Calculated properties

clean Si(001)-2×1, neutral Ge atom on Si's site, 2.36 nm² cell
functional: r2SCAN+rVV10
remark: this method missed its lab check
segregation energy from the ninth to the sixth atomic layer, negative if favourable: 0.00 eV

Langmuir–Hinshelwood step cyclo[CH(O)CHCHCHCHCH](a) + O(a) → cyclo[CCHCH(O)CHCHCH](a) + OH(a) over Ir(111)
functional: r2SCAN+rVV10//rev-vdW-DF2
remark: not checked against measurements
ΔrE for separately adsorbed species: 0.79 eV

bare Cu(111) versus β-Si3N4(0001) with 6.0 OH and 6.0 NH per nm², initial uptake of HfCl4 after the inhibitor acetic acid (100 Pa; a full layer wherever it stays), precursor at 10 Pa
functional: transition-state theory on optB88-vdW//r2SCAN+rVV10 (no better than guessing on published processes)
remark: r2SCAN+rVV10 missed its lab check on sticking probabilities; first steps on ideal surfaces, not a film's selectivity; the limits are for a further step that takes 1 s or no time; the slab has a lower form; this approach missed its lab check on selectivity; uptake on Cu(111) is rough; uptake on hydroxylated Si3N4 may be too low
lower bound on log₁₀(r_Cu(111)/r_Si3N4) for hydroxylated Si3N4 at 150 °C: 0.0
lower bound on log₁₀(r_Cu(111)/r_Si3N4) for hydroxylated Si3N4 at 250 °C: -0.1
lower bound on log₁₀(r_Cu(111)/r_Si3N4) for hydroxylated Si3N4 at 350 °C: 4.3
upper bound on log10 of the Cu(111):hydroxylated Si3N4 uptake-rate ratio at 150 °C: 6.5
upper bound on log10 of the Cu(111):hydroxylated Si3N4 uptake-rate ratio at 250 °C: 6.2
upper bound on log10 of the Cu(111):hydroxylated Si3N4 uptake-rate ratio at 350 °C: 6.0

gas-phase dissociative electron attachment e⁻ + BMe2(NSi2H6) → BMe(NSi2H6) + CH3⁻
functional: PBE0-D3(BJ)//ωB97X-D3(BJ)
remark: not checked against measurements
thermodynamic threshold (T = 0 K): 4.28 eV

amorphous InGaZnO4 with 6.9 OH groups/nm², surface O atom (bonded to H, Zn and Ga; donating an H bond to Br; 0.5 Å below the adsorbate-free surface's top heavy atom) beside reacted HBr (split into Br (on Ga) and H (on O)), surface coverage 0.86 nm⁻²
functional: r2SCAN ΔSCF on r2SCAN+rVV10 geometries
remark: its lab check passed, but had no case like this; one small patch, and a learned potential made the glass; the surface is metastable, as it has a lower form; other products may be lower
O 1s XPS peak position on a binding-energy scale zeroed at the adsorbate-free surface's vacuum level and calibrated with one measured line: 536.54 eV
XPS chemical shift of O 1s from the substrate component: 1.99 eV
O 1s CLS in the initial-state approximation, relative to the substrate peak: 0.70 eV
O 1s XPS shift due to final-state effects, measured from the substrate's own peak: 1.29 eV

atomistic model 4 of SiO2 on the (001) surface of silicon, O atom (bonded to 2 Si at 1.63 to 1.64 Å with an angle of 138°; 3.4 Å from the defect's centre; 0.1 Å into the Si from the interface) at a Si dangling bond (backed by three Si, a centre of the Pb family) (charge -1; 1.1 Å into the Si from the interface) in a stack
functional: PBEsol ΔSCF on HSE06 geometries
remark: atoms' shifts narrowly missed their lab check; one small model of the interface
EB(O 1s, with defect) − EB(O 1s, same atom without defect): -0.69 eV
contribution of initial-state effects to the oxygen 1s XPS shift compared with the same atom without the defect: -0.58 eV
final-state contribution to the O 1s core-level shift relative to the same atom without the defect: -0.11 eV

the gas-phase ion-pair formation e⁻ + RhCp(CO)(PF3) → Rh(CO)(PF3)⁺ + Cp⁻ + e⁻
functional: ωB97M-V//ωB97X-D3(BJ)
remark: not checked against measurements
thermodynamic threshold (T = 0 K): 9.56 eV

O2_S in free-standing monolayer 1T-ZrS2
functional: HSE06
remark: the same atoms are lower as another defect; one charge is never the lowest in HSE06 (negative U); such values missed their lab check
(+2/+1) thermodynamic transition level above the valence band edge: 0.39 eV
(+2/+1) thermodynamic transition level below the conduction band edge: 1.66 eV
(+2/+1) charge transition level relative to the vacuum level: -6.71 eV

tetragonal (P42/nmc) ZrO2 with Ca on 3.12% of the cation sites and compensating vacancies on 1.56% of the O sites, clamped to the polar phase's (111) plane at -3% biaxial strain, in its own lowest orientation, one quasi-random Zr31CaO63 cell
functional: r2SCAN+rVV10
remark: not checked against measurements; the tetragonal cell is distorted, and is tetragonal only on average
pseudocubic lattice parameter, shortest axis: 5.114 Å
intermediate pseudocubic lattice constant: 5.139 Å
longest pseudocubic lattice parameter: 5.259 Å

gas-phase dissociation Ta(OMe)4⁻ → Ta(OMe)3 + OCH3⁻
functional: ωB97M-V//ωB97X-D3(BJ)
remark: not checked against measurements
dissociation energy D_0: 2.99 eV

the reaction SiHF* → SiF* + H* on Si/Ti-terminated Ti5Si3(0001)
functional: r2SCAN+rVV10//rev-vdW-DF2
remark: not checked against measurements; run without spin, with rev-vdW-DF2's change with spin added; the program warned about an electronic state
ΔrE for separately adsorbed species: -0.66 eV

amorphous Al2O3 with 7.2 OH per nm², Mo(CO)6 adsorbed on a full inhibitor layer of butylphosphonic acid (bound by BuPO3H2 + OH* → PC4H10O3* + H2O; 5.4 per nm²), 1.11 nm² cell
functional: transition-state theory on ωB97M-V//r2SCAN+rVV10
remark: not checked against measurements; one patch of a glass that a learned potential made; the reference layer relaxed to a lower form; the slab has a lower form; with estimated vibrations
Arrhenius desorption activation energy of the intact molecule at 250 °C: 0.40 eV
base-10 logarithm of the rate constant for desorption of the intact molecule in s⁻¹ at 150 °C: 11.6
base-10 logarithm of the rate constant for desorption of the intact molecule in s⁻¹ at 250 °C: 12.5

otherwise H-passivated (110) surface of Si, band of the symmetric N-H stretch of NH2 bonded to Si (one mode per cell) at the reacting site after the step NH3(g) → NH2* + H* (at two bonded surface atoms (bare Si and bare Si)), simulation cell of 1.3 nm²
functional: PBEsol
remark: the product may have lower forms
harmonic wavenumber: 3394 cm^-1

gas-phase dissociative electron attachment e⁻ + norbornadiene → C7H7 (SMILES C1=CC2C=C[C]1C2) + H⁻, parent molecule: bicyclo[2.2.1]hepta-2,5-diene
functional: CCSD(T)//ωB97X-D3(BJ)
remark: not checked against measurements
thermodynamic threshold (T = 0 K): 3.92 eV

adsorbate-free Al(111), O atom (bonded to H and C, and to Al of the surface; donating an H bond to O) of intact adsorbed acetylacetone (enol), surface coverage 0.91 nm⁻²
functional: r2SCAN on r2SCAN+rVV10 geometries
net Bader charge of the oxygen atom in the ground state: -1.29 e
O Bader charge (core-hole state, incl. hole charge): -0.86 e
Bader electrons gained by the adsorbate upon core-hole creation (overestimates the charge transfer): 0.43

gas-phase reaction GeCl3(OiPr) → GeHCl3 + Me2CO
functional: transition-state theory on r2SCAN-D4//PBE0-D3(BJ)
remark: not checked against measurements
log10 of the first-order rate coefficient at the high-pressure limit, in s⁻¹, at 200 °C: -12.8
log10 of the first-order rate coefficient at the high-pressure limit, in s⁻¹, at 300 °C: -8.3
log10 of the first-order rate coefficient at the high-pressure limit, in s⁻¹, at 400 °C: -5.1

gaseous Ge(NMe2)2, name: bis(dimethylamido)germanium
functional: ωB97M-V//ωB97X-D3(BJ)
Ge 4p character of the excess-electron orbital in the relaxed anion: 84 %
N 2p character of the excess-electron orbital in the relaxed anion: 8 %
root-mean-square radius of the excess electron's orbital at the optimized anion geometry: 2.4 Å

α-quartz SiO2 in P3221, Sb on Si's site, in its lowest form at each charge
functional: HSE06
remark: not checked against measurements
ΔE^f (q = -1, EF = Ev, hydrostatic, ΔV/V0 = -1.5%): 91 meV
ΔE^f (q = -1, EF = Ev, hydrostatic, ΔV/V0 = +1.5%): -88 meV
E_form(ε_biax = -2%) − E_form(ε_biax = 0), (001) plane, q = -1, EF = EV: 157 meV
E_form(ε_biax = +2%) − E_form(ε_biax = 0), (001) plane, q = -1, EF = EV: -155 meV
ΔE_form (-1% strain, uniaxial stress ∥ [100], q = -1, EF at VBM, most stable orientation): 31 meV
ΔE_form (+1% strain, uniaxial stress ∥ [100], q = -1, EF at VBM, most stable orientation): -54 meV

GaAl7N8 in Cm, no. 8, Ru_{Al} defect, ordered alloy, Wyckoff position 4b coordinated by 4 N atoms at 1.89 Å on average, using elemental reservoirs
functional: rev-vdW-DF2 with HSE06 band edges
remark: not checked against measurements
defect formation enthalpy with the Fermi energy at midgap: 6.62 eV
thermodynamically stable charge state at EF = E_VBM + Eg/2: 1 e

gaseous NiI(NH2), name: amidoiodonickel
functional: ωB97M-V//ωB97X-D3(BJ)
proportion of I 5p character in the vertically ionised molecular orbital: 93 %
proportion of Ni 3d character in the vertically ionised molecular orbital: 6 %
RMS radius of the vertically ionized orbital: 1.6 Å

reactant complex of the gas-phase reaction HfCp2Cl2 + Si(NH2)4 → Hf(NHSi(NH2)3)CpCl2 + CpH, singlet; second reactant: a molecular model of an amino group; surface modeled: silicon nitride
functional: ωB97X-D3(BJ)
S − S(separated reactants) at 298 K and 1 bar: -183.4 J/(mol K)
Hirshfeld charge of the first reactant fragment: -0.12 e

Si(nPr)Cl3 adsorbed on bare θ-TaN(0001), ending in Ta, adsorbed as the whole molecule, 1.12 per square nanometre
functional: r2SCAN+rVV10
remark: the surface is metastable, as it has a lower form; at best metastable, as a reacted form is lower in r2SCAN+rVV10
length of the shortest adsorbate-to-surface Cl-Ta bond: 2.67 Å
maximum adsorption-induced Si–Cl bond length change: 0.045 Å

substitutional C on the O site in the TiN(001)/m-HfO2(010)/TiN(001) MIM stack, O-rich by 3.7 per nm², 2.2 Å from the terminating plane of the electrode at interface 1, local bonding 2 Hf + 1 Ti, density per area 9.4×10¹³ cm⁻²
functional: PBEsol
remark: one site in one model
number of electrons transferred from the defect to the electrode (Bader): -0.42
charge state of the C atom by Bader charge partitioning: -1.67 e

beta-Si3N4 in P63/m, Mn on Si's site, net spin 4 μB at charge -1 and 5 μB at charge -2
functional: r2SCAN
remark: such barriers missed their lab check, and real ones can be far lower
electron capture barrier Eb (classical, CCD, initial charge state q = -1): 0.97 eV
electron capture barrier from Marcus theory (initial charge state -1): 0.93 eV
Marcus hole-capture barrier, q = -2: 1.17 eV